hexagonal Ba1 Bi1 Pt1 [P6_3/mmc, hexagonal] / v2-sregTM / average DOS within approximately ±0.4 eV of the Fermi level: 0.764 states/eV per atom
monoclinic Hf1 Ta5 W6 [C2/m, monoclinic], neutral O interstitial, 24-atom supercell / GGA-PBEsol / average DOS within approximately ±0.4 eV of the Fermi level: 0.677 states/eV per atom
tetragonal Mn4 Nb1 P2 [P4_2/mnm, tetragonal], (001) surface plane, film thickness 9.0 Å / HSE06 hybrid DFT / average DOS within approximately ±0.4 eV of the Fermi level: 0.520 states/eV per atom
SrAgSi [I-4m2] / HSEsol / average DOS within approximately ±0.4 eV of the Fermi level: 0.481 states/eV per atom
hexagonal Co3 Ru3 W2 [P-6m2, hexagonal], vanadium dopant on a W site (site 2 of 2), 1-in-6 replacement / r2SCAN meta-GGA / average DOS within approximately ±0.4 eV of the Fermi level: 0.910 states/eV per atom
trigonal Co1 O6 Ra1 Te1 [P312, trigonal], neutral interstitial O, 27-atom supercell / r2SCAN meta-GGA / average DOS within approximately ±0.4 eV of the Fermi level: 0.218 states/eV per atom / spin polarization ratio near the Fermi energy: -92.23 % / total magnetization of the cell: 4.999 Bohr magnetons / highest spin magnetic moment among all atomic sites: 1.142 Bohr magnetons
monoclinic Cu7 Sc3 Zn2 [C2/m, monoclinic], neutral missing Cu atom (7-fold site), 36-atom supercell / r2SCAN meta-GGA / average DOS within approximately ±0.4 eV of the Fermi level: 0.628 states/eV per atom
triclinic Al7 Co5 Ni2 [P-1, triclinic], neutral Al on the Co site (site 1 of 3), 28-atom supercell / GGA-PBEsol (remark: doubtful: it relaxed to a cell whose proportions differ from the given one's by over 8%) / average DOS within approximately ±0.4 eV of the Fermi level: 0.538 states/eV per atom / spin polarization ratio near the Fermi energy: 0.29 % / total magnetization of the cell: 0.520 Bohr magnetons / highest spin magnetic moment among all atomic sites: 0.089 Bohr magnetons
B2 PtAl [Pm-3m, cubic] / MS1 / average DOS within approximately ±0.4 eV of the Fermi level: 0.332 states/eV per atom
tetragonal Pd2 Ti1 [I4/mmm, tetragonal], In dopant on a Pd site, 1-in-18 replacement / DFT-LDA / average DOS within approximately ±0.4 eV of the Fermi level: 0.606 states/eV per atom
monoclinic Ba2 Ir3 O8 [C2/m, monoclinic] / DFT-LDA (remark: doubtful: the average over energy may be far from the value at the Fermi level itself, and can even change the other way) / average DOS within approximately ±0.4 eV of the Fermi level: 0.467 states/eV per atom
Zr3AlC2 MAX phase [P63/mmc] / HSE06 hybrid DFT / average DOS within approximately ±0.4 eV of the Fermi level: 0.226 states/eV per atom
rhombohedral C1 Hf2 Sn1 [R-3m, rhombohedral], Zr dopant on a Hf site, 1-in-14 replacement / r2SCAN+D3(BJ)-ATM / average DOS within approximately ±0.4 eV of the Fermi level: 0.428 states/eV per atom
hexagonal N3 Sc4 Zn1 [P6_3/mmc, hexagonal], C dopant on a N site (site 2 of 2), with 16.7% carbon / optB88-vdW / average DOS within approximately ±0.4 eV of the Fermi level: 0.444 states/eV per atom
Mn5B2Ge [Fmmm] / GGA-PBEsol / average DOS within approximately ±0.4 eV of the Fermi level: 0.862 states/eV per atom / spin polarization ratio near the Fermi energy: 17.70 % / highest spin magnetic moment among all atomic sites: 1.591 Bohr magnetons
orthorhombic As4 Ca2 Ni3 Ti1 [C222, orthorhombic], Si dopant on an As site (site 3 of 3), 1-in-12 replacement / HSEsol (remark: doubtful: the average over energy may be far from the value at the Fermi level itself, and can even change the other way) / average DOS within approximately ±0.4 eV of the Fermi level: 0.289 states/eV per atom